Q: What does PBE give for a Sn2CGe(11-20) slab (space group R3m) (film thickness 4.0 Å)?
A: The conduction band minimum below the vacuum level is 4.0 eV.

Q: What does PBE give for a beta-MoB2(11-20) slab (space group R-3m) (film thickness 6.0 Å)?
A: The mean nearest-neighbour distance is 1.885 angstrom, the film thickness measured between the outermost atomic centers is 4.650 angstrom and the shortest interatomic distance is 1.656 angstrom.

Q: What does PBE0@PBE give for a matlockite-type BaFCl(100) slab (space group P4/nmm) (film thickness 4.3 Å)?
A: The IP is 8.6 eV.

Q: What does LDA give for a neutral selenium vacancy (next to 1 Ga and 3 In) in ScInGa2Se6 (space group P-3m1) (40-atom supercell, elemental reference states) (remark: doubtful: it includes the strain energy of another functional's geometry)?
A: The formation enthalpy is 1.4 eV.

Q: What does PBE give for Si5Ge7N16 (space group P1)?
A: The cell parameter a is 5.858 angstrom, the lattice parameter b is 8.063 angstrom and the c is 8.087 angstrom.

Task: estimate the MACE-MPA-0 (machine-learned potential) result for the (001) surface of diamond cubic Si (space group Fd-3m) (14.9 Å film, hydrogen-capped).
Answer: E_surf with the bulk solid and H2 molecules as reference states 0.525 J m-2

Q: What does LDA give for BeGeCTe (space group I212121) (under +3% of biaxial strain in the (010) plane (on the ordered crystal's own axes)) (remark: doubtful: the average over energy may be far from the value at the Fermi level itself, and can even change the other way)?
A: The density of states within about 0.4 eV of the Fermi energy is 0.190 states/eV per atom.

Q: What does mBJ give for P substituting for O (next to 1 Si) in Mg4SnSiO8 (space group F-43m) (12.5% P)?
A: The cell spin magnetic moment is 1 μ_B and the largest local spin magnetic moment μ_spin is 0.477 μ_B.

Q: What does HSE06 give for a ScAlSb2(11-20) slab (space group R3m) (film thickness 8.9 Å) (remark: doubtful: the cells may differ in a second way, such as a distortion that only some of them made, so their differences needn't come from the stated change)?
A: The calculated direct band gap is 0.854 eV.

Task: estimate the PBE result for Co4SbAs3S4 (space group R3) (remark: doubtful: it includes the strain energy of another functional's geometry).
Answer: enthalpy of formation -0.4 eV atom⁻¹

Task: estimate the optB88-vdW result for a nanosheet of Bi2Sb2SeSTe4 (space group Cm) (2 monolayers) (remark: doubtful).
Answer: conduction band minimum below the vacuum level 5.6 eV

Q: What does HSE06 give for a nanosheet of α-SnS (space group Pnma) (3 monolayers)?
A: The IP is 4.9 eV.
Measurements on SnS (Pnma) find an ionisation energy of 4.71 eV (single crystal, 300 K, XPS).

Q: What does r2SCAN+D3(BJ) give for a nanosheet of SiAs?
A: The IP is 5.6 eV.

Task: estimate the PBEsol result for the (010) surface of Fe3Co (space group Cmmm) (5.9 Å film).
Answer: total magnetic moment per atom 2.4 μ_B/atom

Q: What does PBE give for a thin film exposing the (111) face of NiAs2 (thickness: approx. 10 Å)?
A: The vacuum work function is 4.8 eV.

Q: What does LDA give for CdCN2 (space group C2/m)?
A: The calculated VBM–CBM gap is 2.1 eV.

Q: What does PBE give for Ag2ZnO4 (space group I4_1/amd)?
A: The calculated widest band gap in the vicinity of the Fermi level is 0.432 eV and the calculated HOMO-LUMO gap is 0.432 eV.

Task: estimate the PBEsol result for a SnO2(0001) slab (space group P3_221) (film thickness 6.3 Å).
Answer: calculated direct band gap 1.443 eV
In experiments on bulk SnO2 (rutile, P42/mnm), the band gap is 3.5 eV.

Q: What does PBEsol give for the (11-20) surface of Sr2CaF6 (space group P-3m1) (7.9 Å film)?
A: The IP is 6.6 eV.

Q: What does PET-OMat-S (machine-learned potential) give for a neutral Zr vacancy in Zr2AlC MAX phase (space group P63/mmc) (32-atom cell, from the pure elements)?
A: The formation enthalpy is 4.9 eV.

Q: What does PBE give for Fe2CoNi (space group I4/mmm)?
A: The total magnetic moment per atom is 1.9 μ_B/atom.

Q: What does r2SCAN+D3(BJ) give for a nanosheet of ThTe3 (space group P2_1/m) (2 monolayers)?
A: The hole effective mass (harmonic mean over directions) is 1.083 m_e.

Q: What does PBEsol give for Al substituting for Cd (next to 1 S and 3 Te) in Cd2STe (space group P3m1) (12.5% Al)?
A: The cell parameter a is 4.351 angstrom, the c is 7.059 angstrom, the average nearest-neighbor distance at the 4-coordinate dopant site is 2.551 angstrom and the volume change per atom is -0.308 %.

Q: What does HSE06@PBE give for substitutional sulfur on the fluorine site (site 4 of 4) in GaAl2F9 (space group Cmmm) (1-in-18 replacement) (remark: doubtful)?
A: The calculated widest band gap in the vicinity of the Fermi level is 2.119 eV.